DFT results

Crystal, Symmetry, System, Method, Remark, Result, expt.
NiV2Se4 (nickel vanadium selenide), -, "thin film exposing the (010) face, about 8 Å thick", HSE06 hybrid DFT, -, E_vac − EF 5.1 eV, -
Al4N3P, "Cmc21, no. 36", "C substitutional on N (site 1 of 2), 1 in 18", DFT (PBEsol), -, cell spin magnetic moment 0.999 Bohr magnetons; highest spin moment of any atom 0.276 Bohr magnetons, -
Mg2TiGeN4, Pmn21, -, MN15-L, -, conduction-band effective mass 1.18 m0, -
intermetallic CaNi2In2 (100), "I4/mmm, no. 139", 6.5 Å film, vdW-DF, -, calculated bandgap energy 0.0 eV, -
scheelite gadolinium vanadate (001), -, 5.6 Å film, DFT (PBEsol), -, average nearest-neighbour interatomic distance 1.803 Å; slab thickness d between the centres of the outermost atoms 4.574 Å; minimum atomic pair distance r_min 1.683 Å, -
Ta2NbVO10 (tantalum niobium vanadium oxide), "Amm2, no. 38", "neutral native vanadium interstitial, 28-atom cell", OFR2, -, cell spin magnetic moment 5 Bohr magnetons; highest spin moment of any atom 1.842 Bohr magnetons, -
NbIr, P4/mmm, "Ca substituting for Nb, 1 in 16", r2SCAN+SOC, doubtful, substitution energy 2.0 eV, -
intermetallic Ba4Mg5Y, -, "thin film exposing the (110) face, about 12 Å thick (on the ordered crystal's own axes)", vdW-DF2, -, E_vac − EF 3.0 eV, -
intermetallic CaLa2Zn (010), "Immm, no. 71", 10.8 Å film, DFT-LDA, -, E_vac − EF 3.0 eV, -
intermetallic Mg2NbIr (110), "F-43m, no. 216", 13.5 Å film, HSE06 hybrid DFT, -, calculated bandgap energy 0.0 eV, -
Zr6PtSb2 (zirconium platinum antimonide), "P31m, no. 157", "Bi substitutional on Sb, 1 in 12", r2SCAN meta-GGA, -, a-axis lattice constant 7.857 Å; cell parameter along the c axis 3.714 Å; mean dopant–neighbour distance over the 9 closest atoms 3.050 Å; change in average atomic volume 0.277 %, -
Sc3GeN (100), "P4/mbm, no. 127", 6.1 Å film, HSE06 hybrid DFT, -, calculated bandgap energy 0.0 eV, -
Ca2GeP2 (100), "Cmc21, no. 36", 7.6 Å film, DFT (PBEsol), -, surface energy γ 0.8 J/m², -
2H-WSe2, P63/mmc, -, DFT (PBEsol), -, calculated max. energy gap near EF 0.958 eV; calculated energy of the lowest unoccupied state relative to the highest occupied state 0.958 eV, band gap 1.2 eV (layer-type)
Pb4SnS4Se, "C2, no. 5", "In substitutional on Sn, 1 in 5", HSE06 hybrid DFT, -, calculated energy of the lowest unoccupied state relative to the highest occupied state 0.000 eV, -
intermetallic Ca3Ni2Sn4 (010), "C2/m, no. 12", 9.1 Å film, DFT-LDA, -, density of electronic states g(E) within roughly 0.2 eV on either side of the Fermi level 0.653 states/eV per atom, -
intermetallic Sr2Au3Ga, "Pmm2, no. 25", -, HSE06 hybrid DFT, -, density of electronic states g(E) within roughly 0.4 eV on either side of the Fermi level 0.455 states/eV per atom, -
V4SO7, "Imm2, no. 44", close pair, MACE-MPA-0 (machine-learned potential), -, defect–defect interaction energy (negative if attractive) 0.017 eV, -
Sr8TeSe5, C2/m, -, HSE06 hybrid DFT, doubtful: it includes the strain energy of another functional's geometry, ΔE_mix vs. R-3m Sr4Te3 and R-3m Sr4Se3 10.69 meV/atom, -
BiSF, P3m1, "sheet, 2 layers", r2SCAN+rVV10, doubtful, electron affinity 6.0 eV, -
SnIn2GeP4, "Fmm2, no. 42", "neutral In-on-Sn antisite defect, 32-atom cell, from the pure elements", SOGGA, doubtful: it includes the strain energy of another functional's geometry, formation energy -0.1 eV, -
intermetallic BaMg6Ag2, "P4/mmm, no. 123", "neutral Ag vacancy defect, 36-atom cell, from the pure elements", mBEEF, doubtful: it includes the strain energy of another functional's geometry, formation energy 1.1 eV, -
InSbS3, C2/m, -, r2SCAN+D3(BJ), -, conduction-band effective mass 0.46 m0, -
AgBO2 (silver metaborate), "I-42d, no. 122", "(110) slab, 8.2 Å film", r2SCAN meta-GGA, -, electron affinity 3.9 eV, -